formula & space group & functional & result \\
\hline
Au₂RuY₈ & C2/m, no. 12 & r2SCAN & mean Bader basin volume (Y) 20.4 Å³; mean Bader basin volume (Ru) 45.4 Å³; mean Bader basin volume (Au) 42.1 Å³ \\
Nb2AuAl3 & P63/mmc & r2SCAN & mean Bader basin volume (Nb) 17.5 Å³; mean Bader basin volume (Au) 28.0 Å³; mean Bader basin volume (Al) 9.8 Å³ \\
Ni₁₂NdB₆ & Cmc2₁, no. 36 & r2SCAN & mean Bader basin volume (Nd) 18.1 Å³; mean Bader basin volume (Ni) 10.5 Å³; mean Bader basin volume (B) 7.8 Å³ \\
Ti₃K₂Cl₉ & P1̄, no. 2 & r2SCAN+U+rVV10 & mean Bader basin volume (K) 21.5 Å³; mean Bader basin volume (Ti) 12.4 Å³; mean Bader basin volume (Cl) 30.6 Å³ \\